When a substitutional Co impurity at the Zn site (Co_{Zn}) in Cu2ZnSiSe2S2 (C2) (in the growth that favours it most) is calculated with r2SCAN with HSE06 band edges (remark: further charges may be stable), the ΔH_f (E_F = E_VBM + E_g/2) is 0.41 eV. When a substitutional Sn impurity at the In site (Sn_{In}) in Ag2InGaSe4 (I-4) (in the growth that favours it most) is calculated with r2SCAN+rVV10 with HSE06 band edges, the ΔH_f (E_F = E_VBM + E_g/2) is 0.29 eV.